Calculated properties

(100)-oriented Ga2AlP3 surface in I-4m2, No. 119, t_film = 3.9 Å | HSE06@PBE | computed E_g: 2.77 eV
(100)-oriented RbHg2 surface in Imma, No. 74, t_film = 5.3 Å | PBEsol | mean density of states in a window of roughly ±0.2 eV centred on E_F: 0.547 states/eV per atom
CoNi in R-3m, (10-10) surface, 4.9 Å film | PBEsol | workfunction: 4.76 eV
Ta2TiC3 in C2/m, No. 12, -0.75% in-plane biaxial strain, (11-20)-oriented (pseudocubic {110}) | PBE | lattice parameter along the a axis: 5.399 Å | lattice constant b: 3.154 Å | c lattice constant: 7.603 Å
Sr4Hf4Pb4BiAs in P1, No. 1 | PET-OMAD-S (machine-learned potential) | heat of formation: -0.38 eV per atom
Ti2SiGe in C2/m, No. 12, gallium dopant on a silicon site, substituted fraction x = 1/7 | PBEsol | mean density of states in a window of roughly ±0.4 eV centred on E_F: 0.626 states/eV per atom
InGa2As3 in I-4m2, No. 119 | r2SCAN | computed E_g: 0.48 eV
Ge3Si3N8 in R3, No. 146, carbon dopant on a nitrogen site (next to 3 Ge), substituted fraction x = 1/16 | PBEsol | lattice parameter along the a axis: 9.451 Å | c lattice constant: 5.721 Å | average of the 3 shortest interatomic distances from the doping site: 1.863 Å | ΔV_atom/V_atom: 1.064 %
Fe2SSe in P4mm, No. 99 | rev-vdW-DF2 | cell volume per atom: 17.0 Å^3/atom
(110)-oriented RbNaF2 surface in P4/mmm, No. 123, t_film = 7.9 Å | PBEsol | surface energy γ: 0.06 J/m^2
(101)-oriented Ir2ZnB2 surface in I4/mmm, No. 139, t_film = 8.7 Å | PET-OMat-S (machine-learned potential) | surface energy γ: 1.85 J/m^2
umangite (Cu3Se2), (100) facet, t_film = 9.6 Å | PBE | workfunction: 5.47 eV
HfTaS2Te2 in P2/m, sheet, 1 layer | optB86b-vdW | workfunction: 4.77 eV
GeBi2Sb2Te7 in P3m1, No. 156, indium dopant on an antimony site (site 1 of 2), substituted fraction x = 1/6 | AM05 | computed largest spacing between adjacent energy levels near the Fermi level: 0.361 eV | computed occupied-unoccupied gap: 0.361 eV
hexagonal La2O3 in P-3m1, (0001) surface, 18.1 Å film | HSE06@PBE | computed minimum direct band gap: 5.804 eV [lab value: La2O3 (C-form, Ia-3): optical gap = 5.6 eV (film, onset of strong absorption, UV absorption edge)]
In2Ga2SSe3 in P3m1, No. 156 | MACE-MPA-0+D3(BJ) (machine-learned potential) | Hill shear modulus: 16.22 GPa | Young's modulus (Voigt–Reuss–Hill average): 41.03 GPa | second-order elastic constant C11: 77.14 GPa | second-order elastic constant C12: 29.11 GPa | second-order elastic constant C13: 10.09 GPa | second-order elastic constant C33: 35.65 GPa
ScInAlN3 in P3m1, No. 156, neutral indium-on-aluminum antisite, 24-atom supercell | HSE03 | computed largest spacing between adjacent energy levels near the Fermi level: 2.673 eV | computed occupied-unoccupied gap: 2.673 eV
TaCo2Cu in P3m1, (11-20) surface, 5.3 Å film | EAM (force field) | surface energy γ: 1.78 J/m^2
HgPb2Sn in Cm, No. 8 | r2SCAN | mean density of states in a window of roughly ±0.4 eV centred on E_F: 0.467 states/eV per atom
InCr2FeO4Cl4, sheet | PBE (remark: not the ground state) | maximum local spin moment: 3.667 μB | alloy formation energy referenced to the corresponding InCr3O4Cl4 and InFe3O4Cl4 sheets: 6.574 meV/atom
Ba5Al9 in R-3m, No. 166 | PBE | cell volume per atom: 28.1 Å^3/atom
B2 CoAl | r2SCAN | mean density of states in a window of roughly ±0.2 eV centred on E_F: 0.359 states/eV per atom | avg. Fermi velocity v_F: 3.266 10⁵ m/s
(11-20)-oriented ScInN2 surface in P3m1, No. 156, t_film = 7.1 Å | PBE (remark: doubtful: it includes the strain energy of another functional's geometry) | surface energy γ: 1.42 J/m^2
(10-10)-oriented TiNbRu4Al2 surface in R-3m, No. 166, t_film = 3.7 Å | PET-OMat-S (machine-learned potential) | surface energy γ: 2.64 J/m^2
Cs2IBr in I4/mmm, No. 139, neutral iodine-on-bromine antisite, referenced to the elemental phases, 32 atoms per supercell, biaxial ε_∥ = -0.8% in (001) | PET-OMat-S (machine-learned potential) | formation energy: 0.52 eV
SnPtS2Se2 in C2/m, No. 12, two-dimensional crystal, 1 monolayer | PBE+D3(BJ) | conduction band minimum below the vacuum level: 4.68 eV
Hf3TiO8 in I-42m | PBE (remark: doubtful: it includes the strain energy of another functional's geometry) | heat of formation: -3.43 eV per atom
(10-10)-oriented NaHg2 surface in P6/mmm, No. 191, t_film = 13.5 Å | revPBE | workfunction: 2.93 eV
Al2Cu in P-3m1, (11-20) surface, 4.3 Å film | LDA (remark: doubtful) | mean density of states in a window of roughly ±0.2 eV centred on E_F: 0.342 states/eV per atom
(11-20)-oriented CdMnSeTe surface in R3m, No. 160, t_film = 8.7 Å | PBEsol (remark: not the ground state) | average nearest-neighbour interatomic distance: 2.561 Å | film thickness (nucleus to nucleus): 7.489 Å | minimum distance between any two atoms: 2.464 Å
GaAlSb2 in R3m, (11-20) surface, 6.6 Å film | PBE | conduction band minimum below the vacuum level: 4.67 eV
Sc3BIn in R-3m, No. 166, gallium dopant on a boron site, substituted fraction x = 1/7 | r2SCAN | lattice parameter along the a axis: 6.692 Å | c lattice constant: 8.184 Å | average of the 6 shortest interatomic distances from the doping site: 2.549 Å | ΔV_atom/V_atom: 3.154 %